Simulation summary

formula & symmetry & case & functional & remark & result \\
\hline
beta-gallium sesquioxide & - & germanium-on-gallium substitution paired with an iron-on-gallium substitution, charge 0, spin 2, on the Ga site with 4 O at a mean 1.84 Å and the Ga site with 6 O at a mean 2.00 Å, about C1 symmetry, nucleus: O with 1 Ge at 1.73 Å, 1 Ga at 1.97 Å and 1 Fe at 2.13 Å, 2.13 Å from the atom with the most spin & DD-PBE0 on HSE06 geometries & - & ¹⁷O isotropic hyperfine coupling constant -11.6 MHz; A$_{dip}$(¹⁷O) (A∥ = A$_{iso}$ + 2A_dip) -1.57 MHz; e²qQ/h for ¹⁷O -6.59 MHz; net unpaired spin inside the atomic Voronoi polyhedron 0.036 electrons \\
α-aluminum(III) oxide & - & zinc-on-aluminum substitution paired with a carbon-on-aluminum substitution, charge +1, spin 1/2, about C1 symmetry, nucleus: O with 3 Al at 1.77 to 1.87 Å, 2.58 Å from the atom with the most spin & PBEsol on HSE06 geometries & - & ¹⁷O isotropic hyperfine coupling constant -9.16 MHz; A$_{dip}$(¹⁷O) (A∥ = A$_{iso}$ + 2A_dip) -11.1 MHz; e²qQ/h for ¹⁷O 3.71 MHz; net unpaired spin inside the atomic Voronoi polyhedron 0.069 electrons \\
tetragonal germanium(IV) oxide & - & manganese-on-germanium substitution, charge 0, spin 3/2, about D2h symmetry, nucleus: O with 2 Ge at 1.88 Å and 1 Mn at 1.91 Å, 1.91 Å from the atom with the most spin, mean of 2 alike & HSE06 & - & ¹⁷O isotropic hyperfine coupling constant 2.72 MHz; A$_{dip}$(¹⁷O) (A∥ = A$_{iso}$ + 2A_dip) 2.25 MHz; e²qQ/h for ¹⁷O 8.08 MHz; electric field gradient asymmetry parameter 0.15; net unpaired spin inside the atomic Voronoi polyhedron -0.001 electrons; integrated s spin density inside the atomic PAW sphere -0.001 electrons \\
rutile TiO2 & P42/mnm & Os on Ti's site, charge +1, spin 3/2, about D2h symmetry, nucleus: O with 3 Ti at 1.89 to 2.01 Å, 4.61 Å from the atom with the most spin, mean of 4 alike & HSE06 & - & ¹⁷O isotropic hyperfine coupling constant -0.25 MHz; A$_{dip}$(¹⁷O) (A∥ = A$_{iso}$ + 2A_dip) -0.20 MHz; net unpaired spin inside the atomic Voronoi polyhedron 0.002 electrons; p-projected spin magnetization within the atom's PAW sphere 0.002 electrons \\
cubic yttrium sesquioxide & - & germanium-on-yttrium substitution paired with a calcium-on-yttrium substitution, charge +2, spin 1, on the Y site with 6 O at a mean 2.28 Å and the Y site with 6 O at a mean 2.28 Å, about C1 symmetry, nucleus: O with 1 Ge at 1.78 Å, 2 Y at 2.46 to 2.64 Å and 1 Ca at 2.68 Å, 3.08 Å from the atom with the most spin & HSE06 & - & ¹⁷O isotropic hyperfine coupling constant -3.48 MHz; A$_{dip}$(¹⁷O) (A∥ = A$_{iso}$ + 2A_dip) -4.12 MHz; e²qQ/h for ¹⁷O -6.20 MHz; electric field gradient asymmetry parameter 0.08; net unpaired spin inside the atomic Voronoi polyhedron 0.061 electrons; integrated s spin density inside the atomic PAW sphere 0.001 electrons \\
hafnon (hafnium(IV) silicate) & - & silicon-on-hafnium antisite paired with a nitrogen-on-oxygen substitution, charge -2, spin 1/2, about C1 symmetry, nucleus: O with 1 Si at 1.59 Å and 1 Hf at 2.07 Å, 2.81 Å from the atom with the most spin & HSE06 & - & ¹⁷O isotropic hyperfine coupling constant -51.4 MHz; A$_{dip}$(¹⁷O) (A∥ = A$_{iso}$ + 2A_dip) -3.90 MHz; e²qQ/h for ¹⁷O -2.76 MHz; electric field gradient asymmetry parameter 0.13; net unpaired spin inside the atomic Voronoi polyhedron 0.047 electrons; integrated s spin density inside the atomic PAW sphere 0.006 electrons \\
c-diindium trioxide & - & technetium-on-indium substitution, charge +3, spin 1/2, on the In site with 6 O at a mean 2.19 Å, about C2 symmetry, nucleus: O with 1 Tc at 1.78 Å and 1 In at 2.40 Å, 1.78 Å from the atom with the most spin, mean of 2 alike & r2SCAN on HSE06 geometries & in a test radical the isotropic part was over 25% off the all-electron value & ¹⁷O isotropic hyperfine coupling constant 0.39 MHz; A$_{dip}$(¹⁷O) (A∥ = A$_{iso}$ + 2A_dip) -5.01 MHz \\
hafnium zirconate & Pc & silicon-on-hafnium substitution paired with a lanthanum-on-zirconium substitution, polar orthorhombic phase, Hf and Zr in alternate (001) planes, charge 0, spin 1/2, about C1 symmetry, nucleus: O with 1 Hf at 1.99 Å, 1 Zr at 2.05 Å and 1 O at 2.19 Å, with the most spin & DD-PBE0 on HSE06 geometries & a lower, rearranged state exists & ¹⁷O isotropic hyperfine coupling constant -40.1 MHz; A$_{dip}$(¹⁷O) (A∥ = A$_{iso}$ + 2A_dip) -93.5 MHz; e²qQ/h for ¹⁷O -9.89 MHz; net unpaired spin inside the atomic Voronoi polyhedron 0.586 electrons \\